DFT results

r2SCAN ΔSCF gives an O atom (neighbours Ga at 1.87 Å (which has 4 O), In at 2.15 Å (4 O), In at 2.15 Å (5 O); 2.56 Å from the defect) at an O vacancy holding two H (charge 0; as two H on metals; the missing O was bonded to 2 In, 1 Ga and 1 Zn; nearest metals Ga at 1.8 Å, In at 2.2 Å, In at 2.3 Å, Zn at 2.3 Å and In at 3.6 Å) in amorphous InGaZnO4 quenched at 270 K/ps (remark: not checked against measurements; a learned potential made the glass) an EB(O 1s) − ⟨EB(O 1s, defect-free film)⟩ of 0.47 eV.